SiO2 on the polar faces of 4H-SiC, added Sb atom (bonded to 3 O at 1.94 to 2.01 Å; 4.8 Å into the amorphous SiO2 from the interface at the Si face (0001) of 4H-SiC) at a Si dangling bond (backed by three O) with Sb in place of the Si (charge 0; 4.8 Å into the amorphous SiO2 from the interface at the Si face (0001) of 4H-SiC) in a stack
functional: PBEsol ΔSCF on HSE06 geometries
remark: atoms' shifts narrowly missed their lab check; one small model of the interface
difference of the Sb 3d binding energy from that of gaseous SbH3 (the solid's counted from the valence band maximum of 4H-SiC, and the gas's from the vacuum level): -6.00 eV